Q: What does r2SCAN+rVV10 give for the band of the torsion of OH bonded to Mo (one mode per cell) at the reacting site after the step O-MoCl4* + H2O + H2O → O-MoCl3(OH)* + HCl + H2O (earlier: MoCl5 binds at O-H and loses Cl as HCl) on hydroxylated α-cristobalite SiO2(101) (single silanols, 4.9 OH/nm²) (1.6 nm² cell) (remark: such values missed their lab check in r2SCAN+rVV10; the product may have lower forms)?
A: The harmonic wavenumber is 541 cm-1 and the harmonic wavenumber with D in place of H is 400 cm-1.

Task: estimate the rev-vdW-DF2 result for the band of the bend of SiH bonded to Ge and two Si (mixed with the bend of SiH bonded to three Si; 2 modes per cell) at the reacting site after the step SiH2Cl2(g) → SiHCl2* + H* (at two bonded surface atoms (bare Ge and bare Ge)) on otherwise H-covered Si(110) (1.3 nm² cell) (remark: the product may have lower forms).
Answer: harmonic wavenumber (intensity-weighted mean) 606 cm-1